Calculated properties

We ran LAK on r2SCAN geometries on an In atom (bonded to 6 O; 3.85 Å from the defect) at an O vacancy holding one H (charge +1; as H on metal; the missing O was bonded to 2 In and 2 Zn; nearest metals Zn at 1.7 Å, Zn at 1.8 Å, In at 2.5 Å, In at 2.7 Å and Zn at 3.6 Å) in amorphous indium gallium zinc oxide with an atomic ratio of In:Ga:Zn = 3:1:1 (remark: such values missed their lab check, which had only other elements; a learned potential made the glass) and found that its nuclear quadrupole interaction constant C_Q(¹¹⁵In) is 146 MHz.
We ran r2SCAN + T-matrix on a Sn-on-Mg substitution in B1 magnesium monoxide (q = +2) (remark: not checked against measurements; the defect's scattering is probably a little low; a charged defect's resonance can depend on the cell's size) and found that its lowest resonance frequency of phonon scattering from scattering phase shifts, sharp and broad resonances alike is 5.3 THz.
When the N-Te pair (N_As–Te_As) in ZB gallium monoarsenide (charge +1, atom: N with 4 Ga at 2.03 to 2.08 Å, part of the defect) is calculated with r2SCAN ΔSCF (remark: such values missed their lab check; one k-point can split like atoms by about 0.3 eV), the N 1s XPS chemical shift vs. N on the As site (q = 0) is 0.28 eV, the N 1s initial-state CLS vs. N_As (q = 0) is 0.28 eV and the final-state screening term in ΔE_B(N 1s) relative to N_As(q = 0) is 0.00 eV.
We ran scalar-relativistic PBE0 on the isolated neutral Lu–Lu diatomic system (lowest state identified, atoms colliding head-on, vs. initial relative kinetic energy) (remark: not checked against measurements) and found that its distance of closest approach at 1000 eV is 0.745 Å and its distance of closest approach at 3000 eV is 0.567 Å.
When the metal atom (of those within 4 Å) whose 1s level changes most at interstitial H (charge +1) in amorphous In-Zn mixed oxide with a molar In-to-Zn ratio of 2:1 is calculated with r2SCAN ΔSCF (remark: not checked against measurements; a learned potential made the glass; without the cell's charged background, about 0.2 eV higher per unit of positive charge; some sites include a lasting rearrangement of the glass), the average In 3d chemical shift at 18 indium sites from the mean indium binding energy in the defect-free film is 0.08 eV, the ΔE_B(In 3d) relative to the In average in the defect-free film (minimum of 18 In sites) is -0.22 eV, the In 3d core-level binding energy shift relative to the In average in the defect-free film (maximum over 18 sites where the atom is In) is 0.61 eV, the In 3d core-level shift (CLS) averaged over the 11 sites with 5 O as bonded neighbours and referenced to the mean In binding energy in the defect-free film is 0.15 eV and the In 3d core-level shift (CLS) averaged over the 6 sites with 6 O as bonded neighbours and referenced to the mean In binding energy in the defect-free film is -0.02 eV.
When the aqueous equilibrium [MoOF(OH)3(H2O)]⁻ + HF ⇌ [MoOF2(OH)2]⁻ + 2 H2O is calculated with LC-ωPBE-D3(BJ)/SMD//B3LYP-D4 with no outer waters (remark: not checked against measurements, and ωB97M-V/SMD's mean absolute error on binding constants is 9.3 log units), the common logarithm of the reaction equilibrium constant at 25 °C is 10.9.
When the gas-phase reaction NH3 + SiCl(OSiH3)3 → HCl + Si(NH2)(OSiH3)3 (second reactant: a molecular model of a chloride; surface modeled: silica) is calculated with transition-state theory with Eckart tunneling on ωB97M-V//ωB97X-D3(BJ) (remark: not checked against measurements), the log10(k_∞/cm³ molecule⁻¹ s⁻¹) at 100 °C is -20.0, the log10(k_∞/cm³ molecule⁻¹ s⁻¹) at 200 °C is -18.8, the log10(k_∞/cm³ molecule⁻¹ s⁻¹) at 300 °C is -17.9 and the log10(k_∞/cm³ molecule⁻¹ s⁻¹) at 400 °C is -17.3.
We ran r2SCAN-D4/SMD//B3LYP-D4 on the reaction of ClO⁻ with SiF2-Si in aqueous solution (Si-Si bond oxidation, (100)-like edge of a Si10 cage cluster capped with H) (alternative path (not the lowest found) via multi-step oxidation, 3 extra explicit waters, 1 M etchant) (remark: this method missed its lab check; rough, as a constrained structure stands in for a saddle; only the oxidant's O transfer was searched, and its Cl transfer may be much faster) and found that its ΔG‡(25 °C, largest rise from reactants or any earlier minimum) is 38.4 kJ mol⁻¹.
When the reaction Si-N + HCl → Si-Cl + H-N of one molecule with one Si-N bond in non-crystalline Si4O5N2 (one 1.75 Å bond picked for low TS energy and forming Si–N–Si angles of 115° and 129°, with 2 O and 2 N on the attacked Si and 3 Si on the leaving N) is calculated with PBE0-D3(BJ) on r2SCAN+rVV10 geometries (remark: a learned potential made the glass; the attacked bond doesn't fully break), the calculated electronic gap of the cell at k = 0 in the transition state (TS) is 6.01 eV and the calculated Γ-point electronic gap of the cell in the reaction's final state is 6.67 eV.
When Cd on Ga's site next to Si on Ga's site in wurtzite GaN (space group P63mc) (charge 0, C1 symmetry, local vibrational mode: the highest of 10 found about its light atoms, mainly a stretch of N-Si) is calculated with HSE06 at r2SCAN's lattice (remark: the defect has a further local mode, which wasn't calculated), the ν_harm is 864 cm^-1.
When the Hf(NH3)Cl*-to-Hf(HCl)(NH2)* step over the Hf/N-terminated HfN(100) facet is calculated with harmonic transition-state theory on optB88-vdW//rev-vdW-DF2 (remark: the same calculation in rev-vdW-DF2 missed its lab check on barriers; the path's real top is probably higher; probably too high; only an estimate, as no saddle converged; a reactant or product has no intact minimum), the log10(k_1/s⁻¹), forward step, T = 200 °C is -3.6, the log10(k_1/s⁻¹), forward step, T = 300 °C is -0.7 and the log10(k_1/s⁻¹), forward step, T = 400 °C is 1.3.
We ran DFT (r2SCAN) on an O atom (bonded to 2 Ga and 1 Zn; 2.87 Å from the defect) at interstitial H (charge -1; as H on metal; nearest metals Ga at 1.6 Å, Ga at 2.7 Å, Ga at 3.2 Å, Ga at 3.2 Å and Zn at 3.4 Å) in amorphous Ga-Zn mixed oxide with a molar Ga-to-Zn ratio of 5:1 (remark: such values missed their lab check; a learned potential made the glass; usually not the lowest form at this charge; includes a lasting rearrangement of the glass) and found that its ¹⁷O quadrupole coupling constant (C_Q) is 5.78 MHz and its asymmetry parameter η of the electric field gradient tensor is 0.48.
We ran ωB97M-V//ωB97X-D3(BJ) on the gas-phase dissociation VCl3(SMe)⁺ → VCl3 + SMe⁺ (rearranged) (remark: not checked against measurements; unsure, as CCSD(T) disagrees) and found that its ΔE_diss(0 K) is 0.93 eV.
We ran DD-r2SCAN on C in an interstitial position in monoclinic zirconium oxide (space group P21/c) (net spin moment: 1 μB for charge -1, 0 μB for charge -2, metastable defect configuration for charge -2) (remark: one charge is never the lowest (negative U); such values missed their lab check) and found that its vertical optical emission energy, conduction band to defect, charge -1 before capture is 0.65 eV and its vertical optical ionization energy, electron to the conduction band, initial charge state -2 is 3.08 eV.
We ran DFT (r2SCAN) on R3m-phase InGaZnO4 doped on the Zn site at Sb/(Sb + Zn) = 25 at.% (3.1×10²¹ Sb atoms/cm³) (crystal with separate Ga and Zn layers, periodic neutral impurities, cell held at the host r2SCAN lattice, point group 1 at the dopant, SOC neglected) (remark: the same calculation in HSE06 missed its lab check; the host is distorted throughout the cell; another form is close in energy, and other methods may prefer it) and found that its calculated host band gap change from the same number of free electrons alone (jellium countercharge, no dopant atoms) is -0.003 eV, its blue shift of the absorption edge of the undoped host at the same electron concentration in jellium is 1.999 eV, its electron optical mass in the jellium-doped pure host at equal carrier density is 0.656 m₀ and its unscreened ω_p of the jellium-compensated pristine host at equal electron concentration is 2.54 eV.
We ran binary-encounter-Bethe (BEB) theory on Hartree-Fock orbitals with an ωB97M-V threshold on gaseous NbCl5(NHMe2) (name: pentachloro(dimethylamine)niobium) (remark: not checked against measurements) and found that its peak electron-impact TICS is 26.0 Å² and its E(σ_max) for electron-impact ionization is 74 eV.
When the ligand-exchange pathway from HfH(CH3O)3 + BH3 to HfH2(CH3O)2 + BH2OCH3 in the gas phase is calculated with collision-limit rate theory on PW6B95-D3(BJ)//ωB97X-D3(BJ) (remark: not checked against measurements; no saddle was found, and the real rate may be far lower; the pair may be trapped as a complex), the upper-bound log₁₀[k_∞(100 °C)/(cm³ molec⁻¹ s⁻¹)] is -11.7, the upper-bound log₁₀[k_∞(200 °C)/(cm³ molec⁻¹ s⁻¹)] is -10.7, the upper-bound log₁₀[k_∞(300 °C)/(cm³ molec⁻¹ s⁻¹)] is -10.1 and the upper-bound log₁₀[k_∞(400 °C)/(cm³ molec⁻¹ s⁻¹)] is -9.7.
When an H-containing Si vacancy near the interface of Si2N2O on (001) Si (Si side of interface 1, d = 3.5 Å) is calculated with hybrid DFT (HSE06) (remark: one site in one model; a nearby site is lower; a lower state of another sort isn't counted; a broken-symmetry spin state; not checked against measurements), the E_bind of H (isolated-atom reference, positive = stable against loss of the atom), same charge -1 with and without the atom is 3.27 eV.
When a Cl atom (bonded to Mo, and to 2 Zn of the surface) of intact adsorbed MoO2Cl2 on fluorinated ZnO(10-10) surface of wurtzite, 11.9 F per nm² (θ = 0.75 nm⁻²) is calculated with r2SCAN ΔSCF on r2SCAN+rVV10 geometries (remark: its lab check passed, but had no case like this; the surface is metastable, as it has a lower form; partly dissociated, with a bond stretched by over 18%; at best metastable, as a reacted form is lower; a bond of the surface opens), the Cl 2p3/2 binding energy (referenced to the vacuum level of the adsorbate-free surface, calibrated to one measured line) is 205.15 eV.
When the reaction ZrF4* + Si* → ZrF3* + SiF* on Si-terminated ZrSi2(021) (axes c < a < b) is calculated with harmonic transition-state theory on optB88-vdW//rev-vdW-DF2 (remark: the same calculation in rev-vdW-DF2 missed its lab check on barriers; the saddle is only one stage's, and another may be higher; DFT didn't follow the whole path), the log10 of the forward rate constant in s⁻¹ at 200 °C, per site at unit coverages is 6.8, the log10 of the forward rate constant in s⁻¹ at 300 °C, per site at unit coverages is 8.1, the log10 of the forward rate constant in s⁻¹ at 400 °C, per site at unit coverages is 9.0 and the log10 of the reverse reaction rate per site in s⁻¹ at unit coverages and 300 °C is 7.0.
When wurtzite AlN co-doped with Ca (25% of cation sites) and Sn (25% of cation sites) (fully relaxed, single Al24Ca12Sn12N48 SQS, single domain) is calculated with DFT-LDA (remark: not checked against measurements; the gap is narrow, which makes responses unsure), the elastic constant C11 is 232 GPa, the elastic constant C12 is 113 GPa, the elastic constant C13 is 104 GPa, the elastic constant C33 is 213 GPa and the elastic constant C44 is 65 GPa.
We ran HSE06 ΔSCF on r2SCAN+rVV10 geometries on an O atom (bonded to C, and to Hf of the surface) of intact adsorbed acetic acid on amorphous HfO2 with 6.7 F per nm² (coverage 0.84 per nm²) (remark: its lab check passed, but had no case like this; one small patch, and a learned potential made the glass; the surface is metastable, as it has a lower form; at best metastable, as a reacted form is lower; a bond of the surface opens) and found that its O 1s binding energy (referenced to the vacuum level of the adsorbate-free surface, calibrated to one measured line) is 538.79 eV and its ΔE_B(O 1s) relative to the substrate line is 3.17 eV.
We ran LAK on r2SCAN geometries on an O atom (bonded to 3 Ga; 3.27 Å from the defect) at interstitial H (charge +1; as a hydroxyl; nearest metals Ga at 2.3 Å, Zn at 2.4 Å, Zn at 2.5 Å, Zn at 2.5 Å and Ga at 2.9 Å) in amorphous InGaZnO4 of low density (5.53 g/cm³) (remark: such values missed their lab check; a learned potential made the glass; the sign means little, as η is near 1) and found that its ¹⁷O quadrupole coupling constant (C_Q) is 4.39 MHz.
We ran HSE06 on r2SCAN geometries on a Ga atom (bonded to 4 O and 1 H; to 4 O without the defect; 1.85 Å from the defect) at interstitial H (charge -1; as H on metal; nearest metals Ga at 1.6 Å, Ga at 1.8 Å, Ga at 2.8 Å, Ga at 2.8 Å and Ga at 3.0 Å) in amorphous Ga2O3 (a-Ga2O3) (remark: such values missed their lab check; a learned potential made the glass; usually not the lowest form at this charge; includes a lasting rearrangement of the glass) and found that its ⁷¹Ga quadrupolar coupling constant C_Q is 14.9 MHz.
When diffusion of the interstitial O along the coincidence interface of NiAl(110) with N-terminated wurtzite AlN(000-1) (8:11 coincidence cell, rotation angle 12.4°, AlN strained by 3.7% and -2.7%) is calculated with DFT (PBEsol) (remark: the same calculation in r2SCAN missed its lab check; an idealized interface; some host atoms leave their sites in the lowest form), the segregation energy referenced to the identical defect in bulk NiAl (negative values favor segregation) is -2.75 eV.
When elemental tantalum (space group Im-3m) (under (112)[11-1] shear, all other stress components relaxed) is calculated with DFT (r2SCAN), the shortest Ta-Ta interatomic distance at the first stress maximum, among pairs that are neighbours in the undeformed crystal is 2.84 Å and the largest Ta-Ta interatomic distance at the first peak in stress, among neighbors in the unstrained structure is 3.39 Å.
We ran DFT (r2SCAN) on decohesion at a (111) layer of bismuth atoms substituting for copper in copper (space group Fm-3m) (6.03 Bi atoms/nm² (1 per 3 primitive surface cells), charge-neutral supercell, cleaved between atomic layers 2.06 Å apart) (remark: the guests by themselves already part the crystal) and found that its energy per unit area to pull the two half-crystals rigidly apart by 2.2 Å is 0.913 J m⁻² and its rigid separation energy in the large-separation limit is 1.049 J m⁻².
When La/H co-substituted tetragonal ZrO2 of space group P42/nmc, with La on 3.12% of cation sites and H on 1.56% of anion sites (cell and ions relaxed to zero stress, single Zr31LaO63H SQS cell) is calculated with r2SCAN+rVV10, the effective coordination number (ECN) of H is 2.9 and the mean H bond length is 2.198 Å.
We ran HSE06-D3(BJ)//r2SCAN+rVV10 on the reaction N-SiH2(NHtBu)* + H → N-SiH2* + tBuNH2 (ligand's removal by a hydrogen atom; following N-H* + SiH2(NHtBu)2 → N-SiH2(NHtBu)* + tBuNH2; the grafted Si is bonded to one NH of the surface) on β-Si3N4(0001) with 6.0 NH2 and 6.0 NH per nm² (1.50 nm² cell) (remark: the saddle covers only part of the step) and found that its calculated transition-state bandgap of the thin slab with surface states included is 1.16 eV.
When zinc blende AlN with Li on 12.5% of the cation sites and Hf on 25% of the cation sites (stress-free, one quasi-random Al30Hf12Li6N48 cell) is calculated with DFT-LDA (remark: not checked against measurements), the a-axis lattice parameter is 4.501 Å.
When the mean spectrum of 8 random O atoms in amorphous In2O3 (defect-free, quenched sample 7, 1 eV broadening, energy scale calibrated to ZnO's measured peak) is calculated with LAK with a full core hole on r2SCAN geometries (remark: such values missed their lab check; a learned potential made the glass), the leading-edge position of the O K-edge XAS at σ_abs = 0.25 Mb is 531.37 eV, the spectral centroid E_c of the oxygen K-edge absorption in the range 528 to 548 eV is 538.18 eV, the O K-edge NEXAFS peak position (1st of 2) is 533.3 eV and the position of the 2nd of 2 oxygen K-edge absorption peaks is 538.1 eV.
We ran B3LYP-D4/C-PCM on the first transition state in the aqueous cleavage of the Si-H bond of SiH(NH2)2-H (a cluster model of hydrogen-rich nitride or polysilazane) by F⁻ (3 further explicit waters, etchant at 1 mol/L, associative path; at this point: Si-O forms and 2 H transfers) and found that its r(Si–H_leaving) is 1.493 Å, its absolute value of the imaginary frequency is 1030 cm^-1, its length of the forming Si–O bond is 1.937 Å and its forming bond–leaving group bond angle is 85 degrees.